Computed values

With ωB97M-V/SMD//B3LYP-D4, we obtain for the aqueous cleavage of the Ta-O bond of TaO(OH)2-OTaO(OH)2 (a cluster model of Ta2O5) by HF2⁻ (3 further explicit waters, etchant at 1 mol/L, a path on which the metal first binds the new group) (remark: this method missed its lab check; includes the metal's uptake of water; the metal may hold too few waters; forms with a further bridge, which can be much lower, were left out) a Gibbs energy of the reactant complex relative to the separated reactants (25 °C) of -49.2 kJ/mol, a Gibbs energy of the first transition state relative to the separated reactants (Ta-F forms and H transfer, 25 °C) of -27.1 kJ/mol, a Gibbs energy of the first intermediate relative to the separated reactants (with the bond whole and a new group other than water on the metal, 25 °C) of -100.2 kJ/mol, a Gibbs energy of the second transition state relative to the separated reactants (Ta-F forms and H transfer, 25 °C) of -84.1 kJ/mol, a Gibbs energy of the second intermediate relative to the separated reactants (with the bond whole and a new group other than water on the metal, 25 °C) of -162.6 kJ/mol and a Gibbs energy of the third transition state relative to the separated reactants (2 H transfers, 25 °C) of -101.6 kJ/mol.
Calculations on SiH3Br adsorbed on Si-terminated Mo3Si(110) with rev-vdW-DF2 (remark: this method missed its lab check on binding energies; some starts fell apart, so it may be short-lived) yield a harmonic free energy of adsorption at 10 Pa (200 °C) of -0.37 eV, a harmonic free energy of adsorption at 10 Pa (300 °C) of -0.11 eV and a harmonic free energy of adsorption at 10 Pa (400 °C) of 0.14 eV.
Calculations on the reaction Ru(PF3)* → Ru* + PF3* on Ru(0001) precovered with 5.9 CO per nm² (1.02 nm² cell) with harmonic transition-state theory on RPBE//rev-vdW-DF2 yield a log10 of the forward rate constant in s⁻¹ (200 °C) of 5.0, a log10 of the forward rate constant in s⁻¹ (300 °C) of 6.3, a log10 of the forward rate constant in s⁻¹ (400 °C) of 7.1 and a log10 of the backward rate constant in s⁻¹ (300 °C, per site at unit coverages) of 5.9.
With r²SCAN, we obtain for Al-terminated C2/m CuAl(20-1) with a flat, clean surface (cut with its top layer 0.51 Å above the next (Al) layer, termination variant 1, primitive surface cell, cell with β = 125°) (remark: not checked against measurements) a fraction of electrons reflected into another band of 0.34.
With r2SCAN+rVV10, we obtain for NO on unpassivated AlN(10-10) (coverage 1.08 per nm², intact) (remark: not checked against measurements) an adsorption energy (negative if bound) of -1.62 eV.
Calculations on a surface Si atom (bonded to 4 Ni and Si, and to Br of the adsorbate; 0.1 Å above the adsorbate-free surface's top heavy atom; one of 2 alike) beside reacted Br2 (split into 2 × Br (on Si)) on clean NiSi(010) (Pnma setting, b the shortest axis) (coverage 0.89 per nm²) with r2SCAN on r2SCAN+rVV10 geometries (remark: the thin slab distorts; the surface is metastable, as it has a lower form; other products may be lower) yield a Bader charge of Si (ground state) of 0.79 e and a Bader charge of Si (with the core hole, counting its charge) of -0.08 e.
Calculations on manganese incorporated on the silicon sublattice in β-silicon nitride [P6_3/m, hexagonal] (net spin 4 μB at charge -1 and 5 μB at charge -2) with r²SCAN (remark: such barriers missed their lab check, and real ones can be far lower) yield a classical capture barrier from the configuration-coordinate curves (electron capture at charge -1) of 0.97 eV, a Marcus capture barrier (electron capture at charge -1) of 0.93 eV and a Marcus capture barrier (hole capture at charge -2) of 1.17 eV.
With rev-vdW-DF2 with HSE06 band edges, we obtain for magnesium incorporated on the zirconium sublattice in triclinic ordered Hf0.5Zr0.5O2 [P-1, triclinic] (an ordered alloy, with the pure elements as reservoirs) (remark: not checked against measurements) a formation energy with Fermi level in mid gap of 4.12 eV and a most stable charge with Fermi level in mid gap of -2 e.
Calculations on gaseous Si(iPr)Cl2 (name: dichloro(isopropyl)silicon) with binary-encounter-Bethe (BEB) theory on Hartree-Fock orbitals with an ωB97M-V threshold (remark: not checked against measurements) yield a total electron-impact ionization cross section at 70 eV of 16.9 Å², a total electron-impact ionization cross section at 100 eV of 16.3 Å², a total electron-impact ionization cross section at 200 eV of 12.6 Å², a total electron-impact ionization cross section at 500 eV of 7.27 Å² and a total electron-impact ionization cross section at 1000 eV of 4.37 Å².
Calculations on the reaction O-H* + Ta(NMe2)5 → O-Ta(NMe2)4* + HNMe2 (Ta(NMe2)5 = pentakis(dimethylamido)tantalum) on TiN(111) + 1 ML O (next-layer N sites) + 1/3 ML H (on O) (0.93 nm² cell, gas at 10 Pa) with transition-state theory on rev-vdW-DF2//r2SCAN+rVV10 (remark: this method missed its lab check on sticking probabilities; crowded by its periodic images; from a constrained structure, not a true saddle; with estimated vibrations) yield a log10 of the net rate per site in s⁻¹, ignoring competing reactions (150 °C) of -13.7, a log10 of the net rate per site in s⁻¹, ignoring competing reactions (250 °C) of -12.2, a log10 of the net rate per site in s⁻¹, ignoring competing reactions (350 °C) of -11.2 and a log10 of the net rate per site in s⁻¹, ignoring competing reactions (450 °C) of -10.4.
Calculations on a short-circuited capacitor of tetragonal P4mm KNbO3(001) with Ni-terminated NiAl(001) electrodes (17 cation planes thick, ending in NbO2, CsCl-type NiAl strained to fit the film, abrupt single-domain model, planes counted from the interface that the polarization points away from) with r2SCAN+rVV10 (remark: not checked against measurements) yield a mean cation Bader charge in cation plane 13 of 2.84 e, a mean cation Bader charge in cation plane 14 of 0.83 e, a mean cation Bader charge in cation plane 15 of 2.82 e, a mean cation Bader charge in cation plane 16 of 0.83 e and a mean cation Bader charge in cation plane 17 of 2.43 e.
With HSE06, we obtain for hydrogen in an interstitial position in α-alumina (net spin 0 μB at charge +1 and 1 μB at charge 0) (remark: one charge is never the lowest (negative U)) a mass-weighted displacement ΔQ between the charge states (+1/0) of 2.19 amu^½ Å and a largest displacement of an atom between the charge states (+1/0) of 1.00 Å.
Calculations on an F atom (bonded to W, and to Al of the surface; F-W 2.18 Å, F-surface Al 1.80 Å; one of 2 alike) of intact adsorbed WF6 on clean NiAl(110) slab (coverage 1.08 per nm²) with PBEsol ΔSCF on r2SCAN+rVV10 geometries (remark: not checked against measurements; partly dissociated, with a bond stretched by over 18%; may be in another magnetic state; at best metastable, as a reacted form is lower) yield a core-level F 1s binding-energy shift (relative to F bonded to W in gaseous WF6, after adding the adsorbate-free surface's work function) of -3.57 eV.
Calculations on phosphorus in an interstitial position in indium antimonide with r2SCAN+rVV10 yield a Bader charge of the P atom (defect charge +1) of -0.65 e.
Calculations on gaseous ZrH2Cl (name: chlorodihydridozirconium) with ωB97M-V//ωB97X-D3(BJ) (remark: a structure keeps a stray imaginary mode; a ground state's spin is unsure) yield a change in the anion's energy on relaxing from the neutral's geometry of -0.16 eV.
With PBEsol, we obtain for cubic SnTa3 [Pm-3n, cubic] (r2SCAN structure) a mean Fermi velocity of 3.03 ×10⁵ m/s.